First-principles data

InGaZnO4 with an amorphous structure, In atom (bonded to 5 O and 1 H; to 6 O without the defect; 2.03 Å from the defect) at an O vacancy holding two H (charge 0; as two H on metals; the missing O was bonded to 2 In, 1 Ga and 1 Zn; nearest metals Ga at 2.1 Å, In at 2.2 Å, Zn at 2.3 Å, In at 2.5 Å and Zn at 3.2 Å) by r2SCAN meta-GGA (remark: such values missed their lab check, which had only other elements; a learned potential made the glass) -> quadrupole coupling C_Q of ¹¹⁵In 160 MHz, field-gradient asymmetry η 0.77